First-principles data

According to r²SCAN+U+rVV10, CuRuO4 (space group I4_1/a, no. 88) has an average partial charge on copper by Bader partitioning of 1.04 e, an average partial charge on ruthenium by Bader partitioning of 2.21 e and an average partial charge on oxygen by Bader partitioning of -0.81 e. At the r²SCAN level, Tl3Sc(AsO4)2 (space group P-3m1, no. 164) shows a first-neighbor distance r(As–O) of 1.66 Å, a first-neighbor distance r(Sc–O) of 2.10 Å and a first-neighbor distance r(Tl–O) of 2.55 Å. According to r²SCAN, Sc2NH2 (space group P-3m1, no. 164) has an unscreened Drude plasma energy of 3.89 eV, a lowest principal unscreened plasma frequency of 3.73 eV, a lowest-energy plasmon of 1.11 eV, an interband threshold energy E_ib of 1.11 eV, a photon-energy span of the clear window above the plasmon of 0.00 eV and a solar absorptance of an opaque sample of 63 %. At the r²SCAN level, Hf2ZrGa (space group P4/mmm, no. 123) shows an ε_2^inter(0.5 eV) of 58, an ε_2^inter(0.75 eV) of 57, an ε_2^inter(1 eV) of 60, an ε_2^inter(1.25 eV) of 40, an ε_2^inter(1.5 eV) of 34 and an ε_2^inter(2 eV) of 26. At the r²SCAN level, MgAlGe (space group Pnma, no. 62) shows a volume-specific absorption cross-section σ_abs/V of a small sphere in H₂O (400–700 nm) of 7.9 μm²/μm³ and a volume-specific absorption cross-section σ_abs/V of a small sphere in H₂O (700–1350 nm) of 4.1 μm²/μm³. According to r²SCAN+rVV10, FrGaS2 (space group C2/c) has an energy offset between the first and second valence bands of 0.07 eV. At the r²SCAN level, YbPt2Si2 (space group I4/mmm) shows a CIELAB lightness L* of 79, a color coordinate a* of 3, a b* coordinate in CIELAB colour space of 15 and a C* (CIELAB color) of 15. At the r²SCAN level, Zr4InSn (space group P4/mcc, no. 124) shows a Zr 4d contribution to N(E_F) in states per eV per Zr atom of 0.83, an In 5s contribution to N(E_F) in states per eV per In atom of 0.013, an In 5p contribution to N(E_F) in states per eV per In atom of 0.34, a Sn 5s contribution to N(E_F) in states per eV per Sn atom of 0.008 and a Sn 5p contribution to N(E_F) in states per eV per Sn atom of 0.14. According to r²SCAN, SnV2O6 (space group C2/m, no. 12) has an average spin moment per V atom including induced moments of 1 μ_B. At the r²SCAN level, Ni3PdO (space group Pm-3m, no. 221) shows a first-neighbor distance r(Ni–O) of 1.91 Å and a first-neighbor distance r(Ni–Pd) of 2.70 Å. According to r²SCAN, Ca3SiN (space group Pm-3m) has a reflectance dip wavelength of 640 nm and a minimum reflectance of the dip of 11 %. According to r²SCAN, Nb7Fe3B8 (space group P6/mmm) has an unscreened Drude plasma energy of 2.67 eV, a lowest principal unscreened plasma frequency of 2.57 eV, a lowest-energy plasmon of 22.39 eV, a solar absorptance of an opaque sample of 43 %, a visible transmittance T_vis at a film thickness of 10 nm of 21 % and a width of the hyperbolic frequency range of 0.00 eV. At the r²SCAN level, ScPd2Al4 (space group Pnma, no. 62) shows an unscreened Drude plasma energy of 4.29 eV, a lowest principal unscreened plasma frequency of 2.24 eV, a lowest-energy plasmon of 16.15 eV, a localized surface plasmon resonance quality factor −ε_1/ε_2 at 633 nm of 0.16, a solar absorptance of an opaque sample of 39 % and a visible transmittance T_vis at a film thickness of 10 nm of 28 %. At the r²SCAN level, Ti8ON4 (space group P-4m2) shows a G of 87.9 GPa, a tensile modulus of 232 GPa, a Poisson ratio (ν) of 0.32, a crystal density of 5.05 g/cc, a bulk modulus of 212 GPa and a universal anisotropy index A^U of 0.54. At the r²SCAN+U+rVV10 level, BaPb2MnBr8 (space group P2/m, no. 10) shows a mean atomic volume of 35 Å³ per atom. According to r²SCAN, Co7Ni2Ir (space group C2/m, no. 12) has a mean atomic volume of 11 Å³ per atom. At the r²SCAN level, MgPt6Zn8 (space group R-3) shows an unscreened Drude plasma energy of 5.73 eV, a lowest principal unscreened plasma frequency of 5.59 eV, a lowest-energy plasmon of 12.89 eV, a localized surface plasmon resonance quality factor −ε_1/ε_2 at 633 nm of 0.85, a solar absorptance of an opaque sample of 29 % and a visible transmittance T_vis at a film thickness of 10 nm of 33 %. According to r²SCAN, Ti2Ta2Nb3 (space group C2/m, no. 12) has an E_f of 0.1 eV atom⁻¹. At the r²SCAN level, Ba4AgAu (space group P4/mmm, no. 123) shows a free-carrier plasma frequency of 2.87 eV, a √⟨v_F²⟩ of 3.98 ×10⁵ m/s, a ρ_0λ product of 25.4 ×10⁻¹⁶ Ω m², a lowest Drude plasma frequency of 2.70 eV, a largest intraband plasma frequency of 2.95 eV and a ρλ product along the best axis of 24.1 ×10⁻¹⁶ Ω m². At the r²SCAN+rVV10 level, K3Na3MgBr8 (space group R-3m, no. 166) shows an energy offset between the first and second valence bands of 0.00 eV. At the r²SCAN + spin-orbit coupling level, AcHgIO6 (space group P312) shows a r2SCAN gap with SOC of 1.97 eV. According to r²SCAN, MgNiIn4 (space group Cmcm, no. 63) has an ε_2^inter(0.5 eV) of 90, an ε_2^inter(0.75 eV) of 81, an ε_2^inter(1 eV) of 60, an ε_2^inter(1.25 eV) of 47, an ε_2^inter(1.5 eV) of 43 and an ε_2^inter(2 eV) of 30. According to r²SCAN, SrCaCoN2 (space group C2/m, no. 12) has an E_f of -0.7 eV atom⁻¹. At the r²SCAN+rVV10 level, BiSn2S4 (space group R-3m, no. 166) shows a Bi 6s PDOS per atom integrated over occupied states of 2.0, a band center ε_6s − E_F of occupied Bi states of -10.75 eV, a Bi 6p PDOS per atom integrated over occupied states of 2.3, a Sn 5s PDOS per atom integrated over occupied states of 1.7, a band center ε_5s − E_F of occupied Sn states of -5.94 eV and a Sn 5p PDOS per atom integrated over occupied states of 1.8. At the r²SCAN level, La2YbNiPt2Pb3 (space group Amm2, no. 38) shows an average partial charge on lanthanum by Bader partitioning of 1.50 e, an average partial charge on ytterbium by Bader partitioning of 1.45 e, an average partial charge on nickel by Bader partitioning of -0.47 e, an average partial charge on platinum by Bader partitioning of -1.51 e and an average partial charge on lead by Bader partitioning of -0.32 e. At the r²SCAN+U level, Ca2CrRuO6 (space group C2/m, no. 12) shows a B/G of 2.35, a v_l of 7.67 km s⁻¹, a transverse sound velocity of 4.00 km s⁻¹, a mean sound speed of 4.47 km s⁻¹, a Θ_D of 597 K and a κ_ph,min of 1.8 W/(m·K). At the r²SCAN+rVV10 level, Y8Si3Te3S (space group R-3m, no. 166) shows an ε_2^inter(0.5 eV) of 38, an ε_2^inter(0.75 eV) of 13, an ε_2^inter(1 eV) of 8.5, an ε_2^inter(1.25 eV) of 10, an ε_2^inter(1.5 eV) of 11 and an ε_2^inter(2 eV) of 12. According to r²SCAN, MnRh4Ga5 (space group P4/mmm, no. 123) has an average QTAIM atomic volume of Mn of 12.8 Å3, an average QTAIM atomic volume of Rh of 16.3 Å3 and an average QTAIM atomic volume of Ga of 11.7 Å3. At the r²SCAN+rVV10 level, ScRhCl6 (space group C2, no. 5) shows a principal EFG component V_zz at the Sc site of 0.65 ×10²¹ V/m², a η_Q(Sc) of 0.30, a Sc quadrupolar coupling magnitude of 3.46 MHz, a Sc NQR frequency ν_NQR (highest line) of 0.735 MHz, a principal EFG component V_zz at the Rh site of -0.54 ×10²¹ V/m² and a η_Q(Rh) of 0.39. At the r²SCAN level, CuSb2S4 (space group Fd-3m) shows an electronic density of states at the Fermi level N(E_F) of 0.31 per eV per atom. At the r²SCAN+rVV10 level, BaAg2ZrBr8 (space group P-1, no. 2) shows a first-neighbor distance r(Zr–Br) of 2.61 Å, a first-neighbor distance r(Ag–Br) of 2.63 Å and a first-neighbor distance r(Ba–Br) of 3.19 Å. At the r²SCAN level, Bi6ZnO7(PO4)2 (space group C2) shows a principal EFG component V_zz at the Zn site of 9.89 ×10²¹ V/m², a η_Q(Zn) of 0.74, a Zn quadrupolar coupling magnitude of 29.2 MHz and a Zn NQR frequency ν_NQR (highest line) of 8.06 MHz.